DFT results

Q: What does PBEsol give for PtTiGeSi (Pmn21)?
A: The density of states within about 0.2 eV of the Fermi level is 0.381 states/eV per atom, the shear modulus (Hill average) is 66.79 GPa, the Young's modulus (Hill average) is 174.7 GPa, the Poisson's ratio (Hill average) is 0.308, the longitudinal speed of sound in a polycrystal is 5.146 km/s and the transverse speed of sound in a polycrystal is 2.712 km/s.

Task: estimate the LDA result for Ti$_3$S$_2$Se$_4$ (P3m1).
Answer: density of states within about 0.2 eV of the Fermi level 0.291 states/eV per atom

Q: What does optB86b-vdW give for AgAu$_3$La$_2$ (Pmm2)?
A: The density of states within about 0.2 eV of the Fermi level is 0.799 states/eV per atom.

Q: What does HSEsol give for VMgGe (P4/nmm) (P = 2 GPa)?
A: The density of states within about 0.2 eV of the Fermi level is 0.421 states/eV per atom.

Q: What does HSE12s give for PdNb$_2$ (Fmmm) (biaxial ε$_∥$ = +0.5%, (100) plane)?
A: The density of states within about 0.2 eV of the Fermi level is 0.569 states/eV per atom, the mean Fermi velocity is 6.093 10⁵ m/s, the energy relative to the unstrained cell is 0.439 meV/atom and the mean in-plane stress, positive in tension is 0.848 GPa.

Q: What does PBEsol give for Ti4PtZn (Cmmm)?
A: The density of states within about 0.2 eV of the Fermi level is 0.860 states/eV per atom, the shear modulus (Hill average) is 54.85 GPa, the Young's modulus (Hill average) is 146.7 GPa, the Poisson's ratio (Hill average) is 0.337, the longitudinal speed of sound in a polycrystal is 5.268 km/s and the transverse speed of sound in a polycrystal is 2.612 km/s.

Task: estimate the HSE06 result for Al$_4$TaHf (F-43m).
Answer: density of states within about 0.2 eV of the Fermi level 0.384 states/eV per atom, shear modulus (Hill average) 96.97 GPa, Young's modulus (Hill average) 236.5 GPa, elastic constant C11 288.0 GPa, elastic constant C12 66.72 GPa and elastic constant C44 88.79 GPa

Task: estimate the r²SCAN result for SnAuSb (P3m1) (P = 6 GPa).
Answer: density of states within about 0.2 eV of the Fermi level 0.394 states/eV per atom and mean Fermi velocity 12.04 10⁵ m/s

Q: What does r²SCAN give for BaScAl (P4/nmm)?
A: The density of states within about 0.2 eV of the Fermi level is 0.466 states/eV per atom.

Q: What does r²SCAN give for Mo$_2$NbSe$_2$Te$_4$ (P3m1)?
A: The density of states within about 0.2 eV of the Fermi level is 0.497 states/eV per atom.

Q: What does LDA give for Sc$_2$SeS (R3m)?
A: The density of states within about 0.2 eV of the Fermi level is 0.204 states/eV per atom and the mean Fermi velocity is 2.897 10⁵ m/s.

Q: What does HISS+SOC give for AgIrHf$_2$ (P4/mmm)?
A: The density of states within about 0.2 eV of the Fermi level is 0.394 states/eV per atom and the mean Fermi velocity is 3.546 10⁵ m/s.

Task: estimate the LDA result for Ni$_3$MgS$_4$ (P-43m) ([001]–[110] shear strain: +3%).
Answer: density of states within about 0.2 eV of the Fermi level 0.820 states/eV per atom, energy relative to the unstrained cell 1.123 meV/atom and shear stress 0.742 GPa

Task: estimate the HSE06 result for L21 AlCu$_2$Mn.
Answer: density of states within about 0.2 eV of the Fermi level 0.281 states/eV per atom, spin polarisation near the Fermi level -21.36 % and largest spin moment on one atom 4.266 μB
In experiments on it, the ordered moment is 4 μB (Heusler, for Mn).

Task: estimate the PBEsol result for HfGaAl (Imma).
Answer: density of states within about 0.2 eV of the Fermi level 0.319 states/eV per atom, shear modulus (Hill average) 91.07 GPa, Young's modulus (Hill average) 220.1 GPa, Drude plasma energy (mean over directions) 2.361 eV, resistivity times mean free path, ρλ (mean over directions) 36.90 10⁻¹⁶ Ω m² and Poisson's ratio (Hill average) 0.208

Q: What does HSE06 give for PtIr$_2$ (Immm)?
A: The density of states within about 0.2 eV of the Fermi level is 0.862 states/eV per atom and the mean Fermi velocity is 5.718 10⁵ m/s.